Simulation summary

| formula | case | theory | result |
|---|---|---|---|
| gaseous CrO2Cl2 | name: dichlorodioxochromium | ωB97M-V//ωB97X-D3(BJ) | Cr 3d share of the extra electron's orbital in the relaxed anion 59 %; Cl 3p share of the extra electron's orbital in the relaxed anion 18 %; O 2p share of the extra electron's orbital in the relaxed anion 18 %; share of the extra electron's orbital in the relaxed anion that lies outside the free atoms' occupied shells 5 %; root-mean-square radius of the extra electron's orbital in the relaxed anion 1.4 Å |
| gaseous CrCl3 | name: chromium trichloride | ωB97M-V//ωB97X-D3(BJ) | Cr 3d share of the extra electron's orbital in the relaxed anion 59 %; Cl 3p share of the extra electron's orbital in the relaxed anion 37 %; root-mean-square radius of the extra electron's orbital in the relaxed anion 1.6 Å |
| gaseous CrOCl | name: chlorooxochromium | ωB97M-V//ωB97X-D3(BJ) | Cr 3d share of the extra electron's orbital in the relaxed anion 44 %; O 2p share of the extra electron's orbital in the relaxed anion 43 %; share of the extra electron's orbital in the relaxed anion that lies outside the free atoms' occupied shells 9 %; root-mean-square radius of the extra electron's orbital in the relaxed anion 1.4 Å |
| gaseous CrOF3 | name: trifluorooxochromium | ωB97M-V//ωB97X-D3(BJ) | Cr 3d share of the extra electron's orbital in the relaxed anion 63 %; F 2p share of the extra electron's orbital in the relaxed anion 19 %; O 2p share of the extra electron's orbital in the relaxed anion 12 %; share of the extra electron's orbital in the relaxed anion that lies outside the free atoms' occupied shells 6 %; root-mean-square radius of the extra electron's orbital in the relaxed anion 1.1 Å |